{"formula": "tetragonal Ti₄Cu₃Hg", "sg": "I4/mmm, #139", "xc": "HSE06", "volume [Å³ per atom]": 15.3}
{"formula": "Hf2SiGeO8", "sg": "I-4m2", "xc": "PBEsol", "lowest optical phonon at the zone centre (negative if imaginary) [cm⁻¹]": 119.2}
{"formula": "monoclinic Mg₂Zn₃HgO₆", "sg": "C2, #5", "xc": "MACE-MPA-0 (machine-learned potential)", "energy of formation [eV per atom]": -1.64}
{"formula": "rock salt burnt lime", "case": "+1.5% shear deformation between [110] and [001]", "xc": "PBEsol", "energy relative to the unstrained cell [meV/atom]": 0.737, "shear stress [GPa]": 1.164}
{"formula": "tetragonal Sr₃CaZn₂", "sg": "P4/mmm, #123", "xc": "PBEsol", "volume [Å³ per atom]": 33.7}
{"formula": "W4PdSi5", "sg": "P4/mmm", "xc": "PBEsol", "remark": "without LO-TO splitting", "top optical phonon [cm⁻¹]": 310}
{"formula": "rhombohedral Mo₄Pt", "sg": "R3̄m, #166", "xc": "r2SCAN+SOC", "volume [Å³ per atom]": 15.6}
{"formula": "scheelite-type lutetium vanadate", "xc": "N12-SX", "computed band gap [eV]": 4.04, "observed": "LuVO4 (I41/amd): band gap = 3.8 eV (single crystal)"}
{"formula": "tetragonal V₃Ta₂TiC₆", "sg": "P4mm, #99", "xc": "r2SCAN", "volume [Å³ per atom]": 10.0}
{"formula": "orthorhombic HfZr₂GeO₈", "sg": "Cmm2, #35", "xc": "LC-ωPBE", "computed band gap [eV]": 9.68}
{"formula": "cubic Ba₂AlBiO₆", "sg": "Fm3̄m, #225", "xc": "mBJ", "mean electron mass [electron masses]": 0.18}
{"formula": "hexagonal RuAg₃", "sg": "P6̄m2, #187", "case": "constrained to the RuRh₃ lattice", "xc": "r2SCAN", "remark": "doubtful", "net moment [μB per atom]": 0.32}